DFT results

[LDA] BaZrO3 (perovskite, 8 f.u. cell, 1 Ce in place of Zr), stress-free, space group R-3, pseudocubic axes a ≤ b ≤ c, single domain at 0 K and fixed strain (remark: the same calculation in r2SCAN+rVV10 missed its lab check): isotropic average of the static dielectric tensor = 50.1, static dielectric constant ε0 in the a direction = 50.1, static κ along the b axis = 50.1, c-axis static dielectric constant = 50.1
[r2SCAN with half a core hole] amorphous oxide with a metal composition of In:Ga:Zn = 2:1:3, O atom (neighbours Zn at 1.92 Å (which has 4 O), Zn at 1.95 Å (4 O), In at 2.23 Å (6 O), Zn at 2.37 Å (5 O)), defect-free, quenched sample 7, 1 eV broadening, energy scale calibrated to ZnO's measured peak (remark: such values missed their lab check; a learned potential made the glass): O K-edge absorption onset at a cross section of 0.25 Mb = 531.49 eV, E_centroid (O K-edge XAS, 528–548 eV) = 538.22 eV, oxygen K-edge absorption peak energy (1st of 2 peaks) = 533.9 eV, position of the 2nd of 2 oxygen K-edge absorption peaks = 537.2 eV
[HISS] sinoite (disilicon dinitride oxide), Cu dopant on a Si site, net spin 4 μB at charge +1 and 3 μB at charge 0 (remark: from an extrapolated curve; such barriers missed their lab check, and real ones can be far lower): classical h⁺ capture barrier (CCD curve crossing, q_initial = 0) = 0.00 eV
[r2SCAN ΔSCF] 4H-carborundum [P6_3mc], O-Si pair (O_C–Si_C), 4H polytype, charge 0, on the C site with 4 Si at 1.89 Å, atom: Si with 4 Si at 2.17 to 2.21 Å, part of the defect (remark: such values missed their lab check; the frozen core may make Si's shifts 10 to 20% too large): Si 2p binding energy minus its site-averaged value in the defect-free lattice = -2.87 eV, Si 2p initial-state CLS vs. site-averaged Si in the defect-free host = -2.52 eV, final-state relaxation contribution to the Si 2p BE shift from the perfect-lattice Si site average = -0.35 eV
[RPBE//r2SCAN+rVV10] restructured clean m-ZrO2(001) after adsorption of 5.6 HCl molecules per nm², reaction HCl(g) → HCl(surface, split or whole), 1.07 nm² cell (remark: not checked against measurements; a rebuilt layer, which a real surface needn't reach): ΔEr averaged over coverage from 0 to this value = -0.75 eV, average ΔE of reaction over the coverage range from 2.8 per nm² to the present coverage = -0.31 eV
[PBEsol on r2SCAN+rVV10 geometries] perovskite CaTiO3 with 2 Ca replaced by Bi and 2 Ti by Sc in a supercell of 8 formula units, one quasi-random cell, stress-free, space group P1, pseudocubic axes a ≤ b ≤ c (remark: not checked against measurements): average a-axis dynamical effective charge of titanium = 6.45 e, average Z*bb(Ti) = 6.17 e, mean Z*cc(Ti) = 6.24 e, average a-axis dynamical effective charge of scandium = 3.99 e, average Z*bb(Sc) = 4.53 e, mean Z*cc(Sc) = 4.58 e
[PBEsol on HSE06 geometries] cubic yttrium sesquioxide [Ia-3], Sb dopant on an Y site, charge -3, spin 1/2, on the Y site with 6 O at a mean 2.28 Å, about C2 symmetry, nucleus: O with 3 Y at 2.12 to 2.19 Å, 3.32 Å from the atom with the most spin, mean of 2 alike (remark: this charge is never the stable one; the sign means little, as η is near 1): nuclear quadrupole coupling constant of ¹⁷O = 1.10 MHz
[RPBE//rev-vdW-DF2] SiH2I2* → SiHI2* + H* on Si-terminated PtSi(011) (b < a < c) with 5.1 F nm⁻² preadsorbed, 1.58 nm² cell (remark: it may split as it lands; the reactant is unbound in this method, so this means little): activation energy from the adsorbed reactant = 0.84 eV